{"formula": "LiAuO", "sg": "I4/mmm", "case": "Pb substituting for Li, 12.5% Pb", "xc": "LDA", "calculated largest eigenvalue gap in the neighborhood of the Fermi level [eV]": 0.850, "calculated gap between the highest occupied and lowest unoccupied levels [eV]": 0.000}
{"formula": "Ni2GeNb", "sg": "No. 59", "xc": "GGA-PBE", "V/N [A^3/atom]": 13.6}
{"formula": "Ta3Cu(111) surface", "sg": "No. 221", "case": "7.0 Å slab", "xc": "PW91", "work function [eV]": 4.37}
{"formula": "InBP2", "sg": "No. 156", "case": "Si incorporated on the In sublattice (Si_In), x_Si = 25%", "xc": "GGA-PBE", "length of lattice vector a [angstrom]": 3.582, "lattice parameter c [angstrom]": 6.324, "average distance from the dopant site to its 4 nearest neighbors [angstrom]": 2.315, "per-atom volume change ΔV/V0 [%]": -4.303}
{"formula": "hafnium ditelluride", "sg": "No. 164", "xc": "PBE+D3(BJ)", "V/N [A^3/atom]": 28.6}
{"formula": "Pb3S2Se", "sg": "No. 164", "xc": "GGA-PBEsol", "bulk elastic modulus [GPa]": 58}
{"formula": "cubic potassium antimonide(110) surface", "sg": "No. 225", "case": "8.7 Å slab", "xc": "LDA", "mean NN distance [angstrom]": 3.383, "height difference between the highest and lowest nuclei in the film [angstrom]": 6.573, "separation of the closest pair of atoms [angstrom]": 3.262}
{"formula": "ordered Al0.5In0.5GaO3", "sg": "No. 146", "xc": "HSE06@PBE", "calculated VBM–CBM gap [eV]": 4.37}
{"formula": "NiAl7", "sg": "P-6m2", "xc": "GGA-PBE", "calculated VBM–CBM gap [eV]": 0.00}
{"formula": "AuIn2", "sg": "Fm-3m", "case": "(111) surface, 7.5 Å film", "xc": "r²SCAN", "calculated VBM–CBM gap [eV]": 0.00, "lab value": "bulk AuIn2 (Fm-3m): band gap 0 eV (a metal, no gap)"}
{"formula": "SnSiO4", "sg": "Cmmm", "case": "In substituting for Sn, 1 in 4", "xc": "LAK", "remark": "doubtful: it includes the strain energy of another functional's geometry", "substitutional energy [eV]": 2.17}
{"formula": "silicon(110) surface", "sg": "No. 206", "case": "d_slab = 14.1 Å, hydrogen termination", "xc": "GGA-PBE", "E_vac − E_CBM [eV]": 4.27}
{"formula": "Bi2SSeTe", "sg": "No. 160", "case": "nanosheet, 3L", "xc": "PBE+D3(BJ)", "remark": "doubtful", "VBM depth below vacuum [eV]": 5.18}
{"formula": "AlBN2", "sg": "No. 160", "case": "Zn incorporated on the Al sublattice (Zn_Al), site fraction 1/7", "xc": "GGA-PBEsol", "remark": "doubtful: the moment doesn't fit the electron count, so bands are partly filled on this k-mesh", "net magnetic moment of the simulation cell (spin only) [Bohr magnetons]": 0.665, "largest on-site spin moment [Bohr magnetons]": 0.086}
{"formula": "ordered Sc0.5In0.5N(001) surface", "sg": "No. 141", "case": "9.1 Å slab", "xc": "MACE-MPA-0+D3(BJ) (machine-learned potential)", "surface energy γ [J/m²]": 1.50}
{"formula": "CoNi3Si8", "sg": "No. 221", "xc": "GGA-PBE", "density [g/cm3]": 4.825, "mean NN distance [angstrom]": 2.330, "length of lattice vector a [angstrom]": 5.409, "average distance from Ni to its 8 nearest neighbors [angstrom]": 2.348, "average distance from Co to its 8 nearest neighbors [angstrom]": 2.323}
{"formula": "scheelite lanthanum niobate(001) surface", "case": "11.7 Å slab", "xc": "GGA-PBE", "VBM depth below vacuum [eV]": 6.92}
{"formula": "rock-salt calcium telluride", "sg": "No. 225", "case": "neutral Ca vacancy (V_Ca), supercell of 32 atoms, under tellurium-rich conditions", "xc": "PBE+D3", "remark": "doubtful: it includes the strain energy of another functional's geometry", "formation energy E_f [eV]": 2.26}
{"formula": "ferroelectric LiNbO3", "sg": "R3c", "xc": "LDA", "calculated largest eigenvalue gap in the neighborhood of the Fermi level [eV]": 3.461, "calculated gap between the highest occupied and lowest unoccupied levels [eV]": 3.461, "lab value": "band gap 4.0 eV (approximate value)"}
{"formula": "Co3Si(0001) surface", "sg": "No. 194", "case": "5.9 Å slab", "xc": "MACE-MPA-0 (machine-learned potential)", "surface energy γ [J/m²]": 2.07}
{"formula": "Hf5Al2C3", "sg": "R-3m", "case": "N substituting for C (site 2 of 2), 1 in 9", "xc": "GGA-PBE", "DOS within ~0.4 eV of EF [states/eV per atom]": 0.285}
{"formula": "Al2SeS", "sg": "R3m", "case": "neutral Al vacancy (site 1 of 4), 32-atom cell", "xc": "PBE+D3", "remark": "doubtful: the moment doesn't fit the electron count, so bands are partly filled on this k-mesh", "net magnetic moment of the simulation cell (spin only) [Bohr magnetons]": 0.556, "largest on-site spin moment [Bohr magnetons]": 0.023}
{"formula": "NiFe", "case": "(110) surface slab, ≈9-Å-thick layer, film plane {100} in the underlying cubic frame, outermost Fe exchanged for Mn", "xc": "GGA-PBE", "remark": "doubtful", "spin polarisation near the Fermi level [%]": -56.37}
{"formula": "ordered Hg0.75Mg0.25S0.75Se0.25", "sg": "No. 6", "xc": "r²SCAN", "length of lattice vector a [angstrom]": 6.844, "unit cell dimension b [angstrom]": 4.216, "lattice parameter c [angstrom]": 7.236, "density [g/cm3]": 6.372, "mean NN distance [angstrom]": 2.522, "average distance from Mg to its 4 nearest neighbors [angstrom]": 2.504}